Computed values

ordered In₀.₈Al₀.₂As (I4̄) by DFT (PBEsol) -> elastic constant C44 37.78 GPa, polycrystalline Poisson's ratio ν (Hill average) 0.290, Vickers hardness predicted by an empirical model 4.310 GPa, longitudinal acoustic velocity (polycrystalline average) 4.265 km/s, transverse elastic wave velocity in the polycrystal 2.320 km/s, θD^el 257.0 K
Ga₃BN₂P₂ (P4̄m2) by MACE-MPA-0 (machine-learned potential) -> elastic constant C44 66.69 GPa, polycrystalline Poisson's ratio ν (Hill average) 0.265, Vickers hardness predicted by an empirical model 7.813 GPa, longitudinal acoustic velocity (polycrystalline average) 5.899 km/s, transverse elastic wave velocity in the polycrystal 3.335 km/s, θD^el 460.1 K
YNi₃Cu₂ (P6/mmm) by MACE-MPA-0 (machine-learned potential) -> elastic constant C44 57.76 GPa, polycrystalline Poisson's ratio ν (Hill average) 0.284, longitudinal acoustic velocity (polycrystalline average) 5.201 km/s, transverse elastic wave velocity in the polycrystal 2.856 km/s, θD^el 391.4 K
SrSn5 (P6/mmm) by PET-OMAD-S (machine-learned potential) -> elastic constant C44 14.83 GPa, polycrystalline Poisson's ratio ν (Hill average) 0.336, longitudinal acoustic velocity (polycrystalline average) 3.019 km/s, transverse elastic wave velocity in the polycrystal 1.501 km/s, θD^el 165.9 K
K₃NbO₄ (I4/mmm) by MACE-MPA-0 (machine-learned potential) -> elastic constant C44 28.98 GPa, polycrystalline Poisson's ratio ν (Hill average) 0.266, longitudinal acoustic velocity (polycrystalline average) 5.798 km/s, transverse elastic wave velocity in the polycrystal 3.273 km/s, θD^el 423.5 K
AlZr₂Au₃ (P4/mmm) by PET-OMAD-S (machine-learned potential) -> elastic constant C44 67.00 GPa, polycrystalline Poisson's ratio ν (Hill average) 0.388
Y₃Sc₂InN₆ (P4/mmm) by PET-MAD-S 1.6 (machine-learned potential) -> elastic constant C44 121.2 GPa, polycrystalline Poisson's ratio ν (Hill average) 0.200, longitudinal acoustic velocity (polycrystalline average) 7.505 km/s, transverse elastic wave velocity in the polycrystal 4.593 km/s, θD^el 636.5 K
Ag₂CdSiSe₄ (I4̄2m) by SevenNet-l3i5+D3(BJ) (machine-learned potential) -> elastic constant C44 10.52 GPa, polycrystalline Poisson's ratio ν (Hill average) 0.420, longitudinal acoustic velocity (polycrystalline average) 3.475 km/s, transverse elastic wave velocity in the polycrystal 1.288 km/s, θD^el 148.2 K
SrMgAu₂Si₂ (P3̄m1) by SevenNet-0 (machine-learned potential) -> elastic constant C44 16.13 GPa, polycrystalline Poisson's ratio ν (Hill average) 0.393, longitudinal acoustic velocity (polycrystalline average) 3.580 km/s, transverse elastic wave velocity in the polycrystal 1.503 km/s, θD^el 183.4 K
Ta₃MoGe₂C₂ (P3m1) by MACE-MPA-0 (machine-learned potential) -> elastic constant C44 126.8 GPa, polycrystalline Poisson's ratio ν (Hill average) 0.299, longitudinal acoustic velocity (polycrystalline average) 5.319 km/s, transverse elastic wave velocity in the polycrystal 2.849 km/s, θD^el 394.6 K
RbYIn₂I₆ (R3) by PET-MAD-S 1.6 (machine-learned potential) -> elastic constant C44 4.76 GPa, polycrystalline Poisson's ratio ν (Hill average) 0.409, longitudinal acoustic velocity (polycrystalline average) 1.743 km/s, transverse elastic wave velocity in the polycrystal 0.684 km/s, θD^el 63.58 K
SrZn₂SiAs (I4mm) by PET-OMAD-S (machine-learned potential) -> elastic constant C44 11.47 GPa, polycrystalline Poisson's ratio ν (Hill average) 0.340, longitudinal acoustic velocity (polycrystalline average) 4.084 km/s, transverse elastic wave velocity in the polycrystal 2.013 km/s, θD^el 248.6 K
KLi₂Sb (Fm3̄m) by HSE12 -> elastic constant C44 8.65 GPa, polycrystalline Poisson's ratio ν (Hill average) 0.287, longitudinal acoustic velocity (polycrystalline average) 3.805 km/s, transverse elastic wave velocity in the polycrystal 2.080 km/s, θD^el 242.6 K
Zr₂Ru₃Sn (P3̄m1) by DFT (PBEsol) -> elastic constant C44 104.8 GPa, polycrystalline Poisson's ratio ν (Hill average) 0.290, longitudinal acoustic velocity (polycrystalline average) 5.824 km/s, transverse elastic wave velocity in the polycrystal 3.167 km/s, θD^el 412.8 K
CrCo₅ (P6̄2m) by SevenNet-l3i5 (machine-learned potential) -> elastic constant C44 69.18 GPa, polycrystalline Poisson's ratio ν (Hill average) 0.312, longitudinal acoustic velocity (polycrystalline average) 5.418 km/s, transverse elastic wave velocity in the polycrystal 2.831 km/s, θD^el 429.4 K
ordered PdGe₀.₅Si₀.₅ (Fm3̄m) by DFT (PBEsol) -> elastic constant C44 30.51 GPa, polycrystalline Poisson's ratio ν (Hill average) 0.425, longitudinal acoustic velocity (polycrystalline average) 4.630 km/s, transverse elastic wave velocity in the polycrystal 1.672 km/s, θD^el 231.8 K
Pb₂ZrNbO₆ (R3m) by SevenNet-l3i5 (machine-learned potential) -> elastic constant C44 38.64 GPa, polycrystalline Poisson's ratio ν (Hill average) 0.360, longitudinal acoustic velocity (polycrystalline average) 4.699 km/s, transverse elastic wave velocity in the polycrystal 2.199 km/s, θD^el 301.6 K
YCdNS (R-3m) by rVV10 -> elastic constant C44 7.49 GPa
Cd₃HgZn₃Se₇ (R3m) by DFT (PBEsol) -> elastic constant C44 16.38 GPa, polycrystalline Poisson's ratio ν (Hill average) 0.347, longitudinal acoustic velocity (polycrystalline average) 3.690 km/s, transverse elastic wave velocity in the polycrystal 1.784 km/s, θD^el 202.3 K
ordered Mg₀.₈Zn₀.₂S (I4̄m2) by PET-OMat-S (machine-learned potential) -> elastic constant C44 29.58 GPa, polycrystalline Poisson's ratio ν (Hill average) 0.334, longitudinal acoustic velocity (polycrystalline average) 5.997 km/s, transverse elastic wave velocity in the polycrystal 2.998 km/s, θD^el 354.6 K
MgTaAu₂ (P4/mmm) by SevenNet-l3i5 (machine-learned potential) -> elastic constant C44 26.85 GPa, polycrystalline Poisson's ratio ν (Hill average) 0.455, longitudinal acoustic velocity (polycrystalline average) 3.427 km/s, transverse elastic wave velocity in the polycrystal 0.983 km/s, θD^el 127.8 K
ordered SnS₀.₂Se₀.₄Te₀.₄ (R3m) by PET-OMAD-S (machine-learned potential) -> elastic constant C44 42.93 GPa, polycrystalline Poisson's ratio ν (Hill average) 0.304, longitudinal acoustic velocity (polycrystalline average) 3.511 km/s, transverse elastic wave velocity in the polycrystal 1.864 km/s, θD^el 205.5 K
PtZn₂Si (P6₃/mmc) by PET-OMat-S (machine-learned potential) -> elastic constant C44 25.98 GPa, polycrystalline Poisson's ratio ν (Hill average) 0.370, longitudinal acoustic velocity (polycrystalline average) 4.315 km/s, transverse elastic wave velocity in the polycrystal 1.958 km/s, θD^el 263.6 K
Cs2CdZnP2 (P-6m2) by PET-OMat-S (machine-learned potential) -> elastic constant C44 11.00 GPa, polycrystalline Poisson's ratio ν (Hill average) 0.252, longitudinal acoustic velocity (polycrystalline average) 3.415 km/s, transverse elastic wave velocity in the polycrystal 1.965 km/s, θD^el 205.3 K
CuAgCdSiTe₄ (I4̄) by PET-OMat-S (machine-learned potential) -> elastic constant C44 23.51 GPa, polycrystalline Poisson's ratio ν (Hill average) 0.327, longitudinal acoustic velocity (polycrystalline average) 3.396 km/s, transverse elastic wave velocity in the polycrystal 1.720 km/s, θD^el 183.8 K
ScZrSi₂Sb₂ (P4mm) by PET-MAD-S 1.6 (machine-learned potential) -> elastic constant C44 83.98 GPa, polycrystalline Poisson's ratio ν (Hill average) 0.203, longitudinal acoustic velocity (polycrystalline average) 5.532 km/s, transverse elastic wave velocity in the polycrystal 3.377 km/s, θD^el 404.9 K
CaGa₃ (Pm3̄m) by DFT (PBEsol) -> elastic constant C44 42.07 GPa, unscreened plasma energy averaged over polarisation directions 7.460 eV, directionally averaged resistivity–mean free path product 9.228 10⁻¹⁶ Ω m², polycrystalline Poisson's ratio ν (Hill average) 0.202, longitudinal acoustic velocity (polycrystalline average) 4.361 km/s, transverse elastic wave velocity in the polycrystal 2.666 km/s
KAuO (I4/mmm) by MACE-MPA-0 (machine-learned potential) -> elastic constant C44 9.32 GPa, polycrystalline Poisson's ratio ν (Hill average) 0.295, longitudinal acoustic velocity (polycrystalline average) 2.945 km/s, transverse elastic wave velocity in the polycrystal 1.589 km/s, θD^el 184.3 K
CuIn₄AlTe₈ (P4̄2m) by PET-OMAD-S (machine-learned potential) -> elastic constant C44 23.14 GPa, polycrystalline Poisson's ratio ν (Hill average) 0.262, longitudinal acoustic velocity (polycrystalline average) 2.912 km/s, transverse elastic wave velocity in the polycrystal 1.654 km/s, θD^el 171.0 K
CaCdSi (P4/nmm) by PET-OMAD-S (machine-learned potential) -> elastic constant C44 34.54 GPa, polycrystalline Poisson's ratio ν (Hill average) 0.242, longitudinal acoustic velocity (polycrystalline average) 4.775 km/s, transverse elastic wave velocity in the polycrystal 2.784 km/s, θD^el 326.2 K
Pt₅SiP (P4/mmm) by PET-OMat-S (machine-learned potential) -> elastic constant C44 37.98 GPa, polycrystalline Poisson's ratio ν (Hill average) 0.407
HfAuCuAl (F4̄3m) by HISS -> elastic constant C44 58.24 GPa, polycrystalline Poisson's ratio ν (Hill average) 0.379, longitudinal acoustic velocity (polycrystalline average) 4.160 km/s, transverse elastic wave velocity in the polycrystal 1.839 km/s, θD^el 243.3 K